Calculated properties

When atomic iodine adsorbed on ruthenium (0001) with CH₃ preadsorbed at 6.9 per nm² (1.02 nm² surface supercell) is calculated with rev-vdW-DF2, the minimum adsorbate–surface I–Ru distance is 2.72 Å.